First-principles data

[AM05] Cr₃GaTiSe₈ (R3m), 120° spin structure: net spin moment = 0.00 μB per atom
[r2SCAN] Ti₃VSiC₂ (Cmcm): DOS near EF (about ±0.4 eV) = 0.397 states/eV per atom